First-principles data

Li2Al3 [I4_1/amd, #141] was studied in r²SCAN, where its E_form equals -0.07 eV atom⁻¹. AgAsS2 [C2/c, #15] was studied in r²SCAN, where its E_form equals -0.14 eV atom⁻¹. AcBiOS2 [C2/m] was studied in rev-vdW-DF2, where its magnetic moment equals 0.00 μB per atom. Within r2SCAN with independent particles and r2SCAN's gap, at long wavelengths, BaCdSbH [Pmn2_1, #31] is found to have a long-wavelength birefringence in the independent-particle approximation of 0.518 and a zero-frequency IPA refractive index n(0) of 3.21. Within r²SCAN, Li2NiSi [F-43m, #216] is found to have a mean atomic volume of 11.4 Å³ per atom. Within r2SCAN+rVV10, KCdP [P4/nmm, #129] is found to have a magnetic moment of 0.00 μB per atom. Within PBEsol, Sc2Ti3CN4 [R-3m, #166] is found to have a calculated density of 4.98 g/cc and a DOS at the Fermi level of 0.25 per eV per atom. alpha-AgGaO2 [R-3m] was studied in r2SCAN, harmonic, where its Ag-sublattice mean force constant at the r2SCAN level equals 142 N/m. Within r2SCAN+rVV10, Li2SnF6 [P-31m] (remark: without LO-TO splitting) is found to have a highest-frequency Γ mode without LO–TO splitting of 578 1/cm. Na5AsS4F2 [Amm2] was studied in r²SCAN (remark: without LO-TO splitting), where its highest-frequency Γ mode without LO–TO splitting equals 413 1/cm. Within r2SCAN+rVV10, LiClF2 [C2/m, #12] is found to have a pressure coefficient of the mean refractive index of 14.10 10⁻³ per GPa, a highest AO figure of merit for longitudinal acoustic waves of 8.69 10⁻¹⁵ s³/kg and a maximum Brillouin figure of merit n⁷p²/(ρv) of 806.9 10⁻⁹ m² s/kg. ScBeZn [Imma] was studied in PBE, where its calculated density equals 4.43 g/cc, its energy relative to competing phases equals 117 meV atom⁻¹, its cohesive energy E_c equals 3.17 eV atom⁻¹ and its DOS at the Fermi level equals 0.75 per eV per atom.